At the r2SCAN+rVV10 level, InHf4Te8 (R-3m) shows a resistivity times mean free path along worst axis of 387 ×10⁻¹⁶ Ω m².
At the r2SCAN+rVV10 level, TaW2Se4S2 (R3m) shows a resistivity times mean free path along worst axis of 887 ×10⁻¹⁶ Ω m² and a spin polarisation of current of 7 %.
At the r²SCAN level, Pd6PtGe (Cmmm) shows a resistivity times mean free path along worst axis of 13.2 ×10⁻¹⁶ Ω m².
According to r²SCAN, Sc4BiSb2Se (P2/m) has a resistivity times mean free path along worst axis of 26.3 ×10⁻¹⁶ Ω m².
According to r²SCAN, Sc3HfPt2 (Pmc21) has a resistivity times mean free path along worst axis of 32.7 ×10⁻¹⁶ Ω m².
At the r²SCAN level, La2RhIrGe4 (Amm2) shows a resistivity times mean free path along worst axis of 53.6 ×10⁻¹⁶ Ω m².
At the r²SCAN level, PdCuAg2 (Pmma) shows a resistivity times mean free path along worst axis of 11.6 ×10⁻¹⁶ Ω m².
According to r²SCAN, LaAu3Al7 (R-3c) has a resistivity times mean free path along worst axis of 67.6 ×10⁻¹⁶ Ω m².
At the r²SCAN level, SrIrIn6 (P4/mmm) shows a resistivity times mean free path along worst axis of 24.1 ×10⁻¹⁶ Ω m².
At the r²SCAN level, TaIr2 (Cmmm) shows a resistivity times mean free path along worst axis of 29.0 ×10⁻¹⁶ Ω m².
According to r²SCAN, Sr2PdCu4Ge3 (P-4m2) has a resistivity times mean free path along worst axis of 59.6 ×10⁻¹⁶ Ω m².
At the r²SCAN level, Ca6Si5N2 (Pmmn) shows a resistivity times mean free path along worst axis of 949 ×10⁻¹⁶ Ω m².
At the r²SCAN level, La5Pt5Au2 (C2/m) shows a resistivity times mean free path along worst axis of 34.2 ×10⁻¹⁶ Ω m².
At the r²SCAN level, SmRh6Ge4 (P-6m2) shows a resistivity times mean free path along worst axis of 25.5 ×10⁻¹⁶ Ω m².
According to r²SCAN, V2W3Mo (C2/m) has a resistivity times mean free path along worst axis of 12.2 ×10⁻¹⁶ Ω m².
At the r²SCAN level, Ti9NbAl2 (P4/mmm) shows a resistivity times mean free path along worst axis of 18.1 ×10⁻¹⁶ Ω m².